Computed values

With r²SCAN+rVV10, we obtain for LuAsSe [Pnma] a density of 8.70 g/cc, a decomposition energy (negative if stable) of -24 meV/atom, an E_coh of 5.02 eV/atom and a density of states at the Fermi energy of 0.01 per eV per atom.
Calculations on Mo8Ga41O [P1] (without spin polarization) with r2SCAN yield a density of 7.08 g/cc, an E_coh of 3.45 eV/atom and a density of states at the Fermi energy of 0.361 per eV per atom.
Calculations on cubic Ag2O [Pn-3m] with r²SCAN+rVV10 yield a density of 7.28 g/cc and an E_coh of 3.19 eV/atom. In experiments on it, the density is 7200 kg/m³ and the cohesive energy is 2.92 eV per atom (heats of formation).
Calculations on ordered CdTe0.2Se0.8 [R3m] with r²SCAN+rVV10 yield a density of 5.65 g/cc, a decomposition energy (negative if stable) of 12 meV/atom and an E_coh of 2.67 eV/atom.